First-principles data

1. ordered MgTe0.75Se0.25 (space group P-4m2), start: r²SCAN: G₀W₀@r²SCAN least direct gap by G0W0 from r2SCAN 3.94 eV, excess of the least direct gap over the band gap by G0W0 from r2SCAN 0.00 eV
2. Cd3Te2S (space group P3m1), start: r²SCAN: G₀W₀@r²SCAN least direct gap by G0W0 from r2SCAN 1.22 eV, excess of the least direct gap over the band gap by G0W0 from r2SCAN 0.00 eV